{"compound": "amorphous SiO2 with 4.1 OH per nm²", "system": "reaction [C2H3O2]* + CoCp(CO)2 → [C2H3O2]Co(C5H5)(CO)* + CO (CoCp(CO)2 = dicarbonyl(cyclopentadienyl)cobalt) at a full inhibitor layer of acetic acid (bound by AcOH + OH* → C2H3O2* + H2O; 3.4 per nm²), 1.45 nm² cell, gas at 10 Pa", "method": "transition-state theory on rev-vdW-DF2//r2SCAN+rVV10", "remark": "not checked against measurements; an unconfirmed saddle; one patch of a glass that a learned potential made; the slab has a lower form; with estimated vibrations", "log₁₀ of the net reaction rate per surface site (s⁻¹) at 150 °C, side reactions ignored": -17.9, "log₁₀ of the net reaction rate per surface site (s⁻¹) at 250 °C, side reactions ignored": -14.2, "log₁₀ of the net reaction rate per surface site (s⁻¹) at 350 °C, side reactions ignored": -11.9}